[r²SCAN] orthorhombic Ga6InMg6 (Immm): formation energy from the elements = -0.1 eV per atom
[r²SCAN] monoclinic Au2Ba4Pd (C2/m): formation energy from the elements = -0.6 eV per atom
[r²SCAN] monoclinic Ga2Mg2Ni (C2/m): formation energy from the elements = -0.3 eV per atom
[r²SCAN] YTiAs (P4/nmm): formation energy from the elements = -1.1 eV per atom